Computed values

Task: estimate the vdW-DF2 result for AlEt3 adsorbed on W(110), with half a layer of O in threefold hollows (2×1) (coverage 0.88 per nm², intact) (remark: at best metastable, as a reacted form is lower in r2SCAN+rVV10).
Answer: shortest bond from adsorbate Al to surface O 2.04 Å